[GW (G₀W₀@HSE06)] Rb₂TlI₃ (Immm, orthorhombic), +1.5% biaxial strain parallel to (001): theoretical bandgap = 5.5 eV
[HSE06 hybrid DFT] HfGeO4 (I41/amd): theoretical bandgap = 6.3 eV
[rev-vdW-DF2] SrCaPt₂Mg (Imm2, orthorhombic), using the SrCaPt₂Ga cell parameters: theoretical bandgap = 0.0 eV
[N12-SX] Cd3Zn3S4Se2 (P3m1): theoretical bandgap = 2.3 eV
[GGA-PBEsol] InAlPSb (Pm, monoclinic): theoretical bandgap = 0.2 eV
[WC+SOC] Ir4Ga3Al (P4/mmm): theoretical bandgap = 0.0 eV
[GGA-PBEsol] Be4S3O (Amm2): theoretical bandgap = 2.3 eV
[HSE06 hybrid DFT] Pb₂ZnSeS₂ (C2/c, monoclinic), using the Pb₂SnSeS₂ cell parameters: theoretical bandgap = 1.0 eV
[DD-RSH-CAM] Li3TaS4 (P-43m): theoretical bandgap = 5.8 eV
[r2SCAN meta-GGA] ScNbMoGa (P4mm, tetragonal), (110) plane strained biaxially by +1%, remaining dimensions unchanged: theoretical bandgap = 0.0 eV
[DSH] SrPbAlTaO₆ (F4̄3m, cubic): theoretical bandgap = 5.3 eV
[r²SCAN+D4] CdHgS₂ (I4̄2d, tetragonal), +1.5% biaxial strain parallel to (100): theoretical bandgap = 0.6 eV
[HSE06+D3(BJ)] Sb₂Se₃S (Cm, monoclinic): theoretical bandgap = 1.3 eV
[HSE06 hybrid DFT] WCu₃ (P6₃/mmc, hexagonal): theoretical bandgap = 0.0 eV
[r²SCAN+SOC] CaMgAgAuCd (C2221): theoretical bandgap = 0.0 eV
[r²SCAN+rVV10] SrO₂ (strontium peroxide) (C2/c, monoclinic): theoretical bandgap = 3.6 eV